Computed values

Q: What does DFT (r2SCAN) give for an O atom (bonded to 1 Ga and 2 Zn; to 1 In, 1 Ga and 2 Zn without the defect; 3.00 Å from the defect) at an O vacancy (charge +2; the missing O was bonded to 1 Ga and 2 Zn; nearest metals Zn at 2.2 Å, Ga at 2.5 Å, Zn at 2.8 Å, Ga at 3.1 Å and Ga at 3.5 Å) in amorphous InGaZnO4 (remark: not checked against measurements; a learned potential made the glass; without the cell's charged background, about 0.2 eV higher per unit of positive charge; with the core hole its sign may differ)?
A: The initial-state contribution to the O 1s binding energy shift from the average over O atoms in the defect-free film is -0.11 eV and the O 1s binding energy shift without final-state effects, relative to the same atom in the absence of the defect is -0.12 eV.

Task: estimate the DFT (r2SCAN) result for an O atom (bonded to 4 Ga; 2.52 Å from the defect) at interstitial H (charge -1; as a hydroxyl; nearest metals Ga at 2.4 Å, Ga at 2.6 Å, Ga at 2.7 Å, Ga at 2.8 Å and Ga at 2.9 Å) in amorphous Ga2O3 (remark: not checked against measurements; a learned potential made the glass; metals trap two of the electrons, and in HSE06 such forms are almost never as stable as charge +1; includes a lasting rearrangement of the glass; without the cell's charged background, about 0.2 eV higher per unit of positive charge; with the core hole its sign may differ).
Answer: initial-state contribution to the O 1s binding energy shift from the average over O atoms in the defect-free film 0.18 eV and O 1s binding energy shift without final-state effects, relative to the same atom in the absence of the defect 0.37 eV

Q: What does DFT (r2SCAN) give for an O atom (bonded to 3 In and 1 Ga; to 2 In and 1 Ga without the defect; 3.84 Å from the defect) at an O vacancy (charge 0; the missing O was bonded to 1 In and 2 Ga; nearest metals Ga at 1.7 Å, Ga at 1.7 Å, In at 2.5 Å, In at 2.9 Å and Ga at 3.2 Å) in amorphous In-Ga oxide (In:Ga = 1:1) (remark: not checked against measurements; a learned potential made the glass; with the core hole its sign may differ)?
A: The initial-state contribution to the O 1s binding energy shift from the average over O atoms in the defect-free film is 0.04 eV and the O 1s binding energy shift without final-state effects, relative to the same atom in the absence of the defect is 0.27 eV.

Task: estimate the DFT (r2SCAN) result for an O atom (bonded to 3 In; 3.66 Å from the defect) at an O vacancy holding one H (charge +1; as H on metal; the missing O was bonded to 3 In; nearest metals In at 2.2 Å, In at 2.2 Å, In at 2.3 Å, In at 3.8 Å and In at 3.8 Å) in amorphous In2O3 (remark: not checked against measurements; a learned potential made the glass; without the cell's charged background, about 0.2 eV higher per unit of positive charge; with the core hole its sign may differ).
Answer: initial-state contribution to the O 1s binding energy shift from the average over O atoms in the defect-free film 0.20 eV and O 1s binding energy shift without final-state effects, relative to the same atom in the absence of the defect 0.22 eV

Task: estimate the DFT (r2SCAN) result for an O atom (bonded to 1 Ga and 3 Zn; to 1 In, 1 Ga and 2 Zn without the defect; 2.20 Å from the defect) at an O vacancy (charge +2; the missing O was bonded to 1 In, 1 Ga and 1 Zn; nearest metals Zn at 1.7 Å, Ga at 2.0 Å, In at 2.3 Å, Ga at 2.6 Å and Ga at 2.8 Å) in non-crystalline In–Ga–Zn oxide with [In]:[Ga]:[Zn] = 1:3:2 (remark: not checked against measurements; a learned potential made the glass; without the cell's charged background, about 0.2 eV higher per unit of positive charge; with the core hole its sign may differ).
Answer: initial-state contribution to the O 1s binding energy shift from the average over O atoms in the defect-free film 0.62 eV and O 1s binding energy shift without final-state effects, relative to the same atom in the absence of the defect 0.69 eV

Task: estimate the DFT (r2SCAN) result for an O atom (bonded to 1 In and 2 Ga; 3.28 Å from the defect) at interstitial H (charge -1; as a hydroxyl; nearest metals In at 2.6 Å, In at 2.6 Å, In at 2.7 Å, Ga at 2.8 Å and Ga at 2.9 Å) in amorphous InGaO_x (In/Ga = 3/1) (remark: not checked against measurements; a learned potential made the glass; it may ionize in a larger cell; metals trap two of the electrons, and in HSE06 such forms are almost never as stable as charge +1; without the cell's charged background, about 0.2 eV higher per unit of positive charge; with the core hole its sign may differ).
Answer: initial-state contribution to the O 1s binding energy shift from the average over O atoms in the defect-free film 0.18 eV and O 1s binding energy shift without final-state effects, relative to the same atom in the absence of the defect -0.18 eV

Q: What does DFT (r2SCAN) give for an O atom (bonded to 3 Ga; to 1 In and 3 Ga without the defect; 3.79 Å from the defect) at interstitial H (charge +1; as a hydroxyl; nearest metals Ga at 2.5 Å, Ga at 2.5 Å, In at 2.6 Å, Ga at 2.9 Å and Ga at 3.3 Å) in non-crystalline In–Ga–Zn oxide with [In]:[Ga]:[Zn] = 1:2:1 (remark: not checked against measurements; a learned potential made the glass; without the cell's charged background, about 0.2 eV higher per unit of positive charge; with the core hole its sign may differ)?
A: The initial-state contribution to the O 1s binding energy shift from the average over O atoms in the defect-free film is 0.15 eV and the O 1s binding energy shift without final-state effects, relative to the same atom in the absence of the defect is 0.20 eV.

Q: What does DFT (r2SCAN) give for an O atom (bonded to 2 In and 1 Zn; to 3 In and 1 Zn without the defect; 1.82 Å from the defect) at an O vacancy holding one H (charge +1; as H on metal; the missing O was bonded to 3 In and 1 Zn; nearest metals Zn at 2.2 Å, In at 2.2 Å, In at 2.3 Å, In at 2.3 Å and Zn at 3.4 Å) in amorphous InZnO_x (In/Zn = 2/1) (remark: not checked against measurements; a learned potential made the glass; without the cell's charged background, about 0.2 eV higher per unit of positive charge; with the core hole its sign may differ)?
A: The initial-state contribution to the O 1s binding energy shift from the average over O atoms in the defect-free film is -0.75 eV and the O 1s binding energy shift without final-state effects, relative to the same atom in the absence of the defect is -0.60 eV.

Q: What does DFT (r2SCAN) give for an O atom (bonded to 2 Ga and 1 Zn; 3.44 Å from the defect) at interstitial H (charge +1; as a hydroxyl; nearest metals Zn at 2.3 Å, Zn at 2.3 Å, In at 2.6 Å, Ga at 2.8 Å and In at 3.0 Å) in non-crystalline In–Ga–Zn oxide with [In]:[Ga]:[Zn] = 2:1:1 (remark: not checked against measurements; a learned potential made the glass; without the cell's charged background, about 0.2 eV higher per unit of positive charge; with the core hole its sign may differ)?
A: The initial-state contribution to the O 1s binding energy shift from the average over O atoms in the defect-free film is 0.08 eV and the O 1s binding energy shift without final-state effects, relative to the same atom in the absence of the defect is 0.04 eV.

Q: What does DFT (r2SCAN) give for an O atom (bonded to 2 In and 2 Ga; 3.72 Å from the defect) at interstitial H (charge -1; as a hydroxyl; nearest metals Ga at 2.3 Å, Ga at 2.4 Å, In at 2.6 Å, Ga at 2.8 Å and Ga at 3.0 Å) in amorphous InGaO_x (In/Ga = 1/5) (remark: not checked against measurements; a learned potential made the glass; metals trap two of the electrons, and in HSE06 such forms are almost never as stable as charge +1; without the cell's charged background, about 0.2 eV higher per unit of positive charge; with the core hole its sign may differ)?
A: The initial-state contribution to the O 1s binding energy shift from the average over O atoms in the defect-free film is -0.15 eV and the O 1s binding energy shift without final-state effects, relative to the same atom in the absence of the defect is -0.04 eV.

Task: estimate the DFT (r2SCAN) result for an O atom (bonded to 2 In and 1 Ga; 3.04 Å from the defect) at interstitial H (charge +1; as a hydroxyl; nearest metals In at 2.5 Å, In at 2.6 Å, In at 2.8 Å, In at 2.9 Å and In at 2.9 Å) in non-crystalline In–Ga–Zn oxide with [In]:[Ga]:[Zn] = 10:1:1 (remark: not checked against measurements; a learned potential made the glass; the structure isn't a minimum in HSE06; includes a lasting rearrangement of the glass; without the cell's charged background, about 0.2 eV higher per unit of positive charge; with the core hole its sign may differ).
Answer: initial-state contribution to the O 1s binding energy shift from the average over O atoms in the defect-free film -0.06 eV and O 1s binding energy shift without final-state effects, relative to the same atom in the absence of the defect -0.04 eV